Compound, Symmetry, Case, Functional, Remark, Result
Sn7Ge3PbSi, P3m1, at 1.5 GPa, PET-OMat-S (machine-learned potential), without LO-TO splitting, highest optical phonon frequency at Γ 302 1/cm
hexagonal trichloroborane, "P6_3/m, No. 176", at a pressure of 1 GPa, rVV10, -, calculated band gap 4.2 eV
Hf3P4, I-43d, -, PBEsol, without LO-TO splitting, highest optical phonon frequency at Γ 343 1/cm
orthorhombic V-Mn-Ir-Pt compound VMnIrPt, "Pmmm, No. 47", -, PBEsol, doubtful, heat of formation -0.5 eV atom⁻¹
rhombohedral Zr2CAs, "R3m, No. 160", -, PBEsol, -, elastic-constant Debye temperature TD 403.2 K
WSi, P4/nmm, +2% uniaxial strain along [100], r²SCAN+SOC, -, volume 14 Å3/atom
rhombohedral ordered In0.6Al0.4P0.4Sb0.6, "R3m, No. 160", +1.5% equibiaxial strain in (0001), r2SCAN, without LO-TO splitting, highest optical phonon frequency at Γ 417 1/cm
rhombohedral ScLuB2O6, "R-3, No. 148", [0001] axis strained uniaxially by -1%, PET-OMat-S (machine-learned potential), -, lowest Γ-point phonon frequency excluding acoustic modes (imaginary reported as negative) 137.9 1/cm
cubic ordered Cd2Si0.5Ge0.5O4, "F-43m, No. 216", with the lattice vectors of Zn4SiGeO8, LDA, -, "direction-averaged optical dielectric constant 4.154; n_avg (long-wavelength limit, mean over directions) 2.038; ne − no 0.000"
monoclinic platinum diphosphide, "C2/c, No. 15", -, MGGAC, -, average electron effective mass 0.13 m_e
monoclinic SnCu2ZnTe3Se, "Cm, No. 8", -, HSE06, -, volume 28 Å3/atom
hexagonal Ru3Pt3GeSi2, "P-62m, No. 189", -, HSE06, -, calculated band gap 0.0 eV